amorphous SiO<sub>2</sub> with 4.1 OH/nm², band of the O-H stretch of weakly hydrogen-bonded OH bonded to Hf and Si (one mode per cell) at the reacting site before the step O-H* + (O)2HfCl2* → (O)3HfCl* + HCl (earlier: HfCl4 binds at O-H and loses Cl as HCl, then the grafted group loses Cl as HCl to another O-H), cell area 1.5 nm² by PBEsol (remark: such values missed their lab check in r2SCAN+rVV10; one small patch, and a learned potential made the glass) → harmonic frequency 3455 1/cm